InTlF6 in R-3 | DFT-r2SCAN | Voigt–Reuss–Hill shear modulus: 17.58 GPa | E_VRH: 43.25 GPa | C11: 40.48 GPa | C12: 6.51 GPa | C13: 28.25 GPa
Al3Ga4SbAs6 in R3m | SevenNet-l3i5+D3(BJ) (machine-learned potential) | Voigt–Reuss–Hill shear modulus: 26.42 GPa | E_VRH: 69.72 GPa | C11: 103.0 GPa | C12: 44.81 GPa | C13: 42.54 GPa | C33: 114.2 GPa
Pt6Sc2B in Fm-3m | PET-MAD-S 1.6 (machine-learned potential) (remark: doubtful: the cell is unstable against strain in DFT) | Voigt–Reuss–Hill shear modulus: 35.66 GPa | E_VRH: 100.4 GPa | C11: 283.4 GPa | C12: 128.8 GPa | C44: 19.98 GPa | Poisson's ratio (Hill): 0.407
RhMgBa2O6 in Fm-3m | SevenNet-l3i5 (machine-learned potential) (remark: not the ground state) | Voigt–Reuss–Hill shear modulus: 51.03 GPa | E_VRH: 133.9 GPa | Poisson's ratio (Hill): 0.312 | aggregate compressional wave velocity VP: 5.561 km/s | S-wave velocity of the polycrystalline material: 2.905 km/s | elastic-constant Debye temperature TD: 404.6 K